Computed values

- free-standing rs-AlN(110) (bulk space group Fm-3m, thickness of 10 cation layers), 2×2 in-plane cell, uptake of 2 H$_2$O per face per 46 Å²: r2SCAN+rVV10 (remark: not checked against measurements) surface stress f along the 5.70 Å cell axis (f > 0 for tension) -3.83 N/m, surface stress perpendicular to the 5.70 Å cell edge (tensile positive) 6.39 N/m, magnitude of the shear component of the surface stress along the 5.70 Å axis 0.00 N/m